Simulation summary

Crystal & Space group & Theory & Result \\
\hline
strontium nickel boride (SrNi12B6) & R-3m & r2SCAN & ρλ along the worst axis 14.7 ×10⁻¹⁶ Ω m² \\
BaCaAu2 & P63/mmc & r2SCAN & ρλ along the worst axis 35.1 ×10⁻¹⁶ Ω m² \\
La8Ge3Sb3 & C2 & r²SCAN+rVV10 & ρλ along the worst axis 55.3 ×10⁻¹⁶ Ω m²; degree of spin polarization of the current 31 % \\
Au6Ba2GeSb & C2/m & r2SCAN & ρλ along the worst axis 33.4 ×10⁻¹⁶ Ω m² \\
manganese cobalt arsenide (MnCoAs) & Pnma & r2SCAN & ρλ along the worst axis 72.7 ×10⁻¹⁶ Ω m²; degree of spin polarization of the current 13 % \\
Ir2Ce3B2N3 & I4/mmm & r2SCAN & ρλ along the worst axis 54.6 ×10⁻¹⁶ Ω m²; degree of spin polarization of the current -45 % \\
NbMnRu2 intermetallic & P4/mmm & r2SCAN & ρλ along the worst axis 24.3 ×10⁻¹⁶ Ω m² \\
La12Co5Ir intermetallic & C2/m & r²SCAN+rVV10 & ρλ along the worst axis 31.2 ×10⁻¹⁶ Ω m² \\
Ta4Nb3Pt intermetallic & P4/mmm & r2SCAN & ρλ along the worst axis 8.79 ×10⁻¹⁶ Ω m² \\
LiSmSn2 intermetallic & Cmcm & r2SCAN & ρλ along the worst axis 65.8 ×10⁻¹⁶ Ω m² \\
Y2GaAl intermetallic & P21/m & r2SCAN & ρλ along the worst axis 32.3 ×10⁻¹⁶ Ω m²; degree of spin polarization of the current 33 % \\
Sc3Pt4Zn intermetallic & P4/mmm & r2SCAN & ρλ along the worst axis 49.0 ×10⁻¹⁶ Ω m² \\
TiPt5Ga intermetallic & P4/mmm & r2SCAN & ρλ along the worst axis 33.5 ×10⁻¹⁶ Ω m² \\
La3Pt4 intermetallic & R-3 & r2SCAN & ρλ along the worst axis 38.5 ×10⁻¹⁶ Ω m² \\
calcium aluminum phosphide (Ca4AlP) & P2/c & r2SCAN & ρλ along the worst axis 413 ×10⁻¹⁶ Ω m² \\
barium nickel zinc nitride (Ba2NiZnN) & P4/mmm & r2SCAN & ρλ along the worst axis 34.0 ×10⁻¹⁶ Ω m² \\
V8GaC4 & C2/m & r2SCAN & ρλ along the worst axis 28.5 ×10⁻¹⁶ Ω m² \\
RbSr3Cu4Cl12 & R32 & r²SCAN+U+rVV10 & ρλ along the worst axis 498 ×10⁻¹⁶ Ω m²; degree of spin polarization of the current -100 % \\
gold indium phosphide (Au4InP10) & R3m & r2SCAN & ρλ along the worst axis 93.4 ×10⁻¹⁶ Ω m² \\
La2ZrAg & P4/mmm & r2SCAN & ρλ along the worst axis 21.7 ×10⁻¹⁶ Ω m² \\
La3Ni7Cu2 intermetallic & R-3m & r2SCAN & ρλ along the worst axis 23.2 ×10⁻¹⁶ Ω m² \\
La5InAl4 intermetallic & P4/mmm & r2SCAN & ρλ along the worst axis 55.5 ×10⁻¹⁶ Ω m² \\
Ca8B3N8 & C2/m & r2SCAN & ρλ along the worst axis 443 ×10⁻¹⁶ Ω m²; degree of spin polarization of the current -64 % \\
silver oxide (Ag3O) & P21/m & r2SCAN & ρλ along the worst axis 85.7 ×10⁻¹⁶ Ω m² \\
Ti2Pd9Al intermetallic & P4/mmm & r2SCAN & ρλ along the worst axis 33.8 ×10⁻¹⁶ Ω m² \\
ZrPdCu & I4mm & r2SCAN & ρλ along the worst axis 17.4 ×10⁻¹⁶ Ω m² \\
manganese rhodium arsenide (MnRhAs2) & Pmn21 & r2SCAN & ρλ along the worst axis 22.9 ×10⁻¹⁶ Ω m²; degree of spin polarization of the current 18 % \\
SrIr3P2 & C2/m & r2SCAN & ρλ along the worst axis 66.5 ×10⁻¹⁶ Ω m² \\
Pd9Au2In & P4/mmm & r2SCAN & ρλ along the worst axis 10.8 ×10⁻¹⁶ Ω m² \\
chromium manganese carbide (Cr2Mn21C6) & P1 & r2SCAN & ρλ along the worst axis 89.6 ×10⁻¹⁶ Ω m²; degree of spin polarization of the current -27 % \\
ScFe4Al8 intermetallic & I4/mmm & r2SCAN & ρλ along the worst axis 26.6 ×10⁻¹⁶ Ω m²; degree of spin polarization of the current 13 % \\
TaZnGaAl & I-4m2 & r2SCAN & ρλ along the worst axis 16.3 ×10⁻¹⁶ Ω m² \\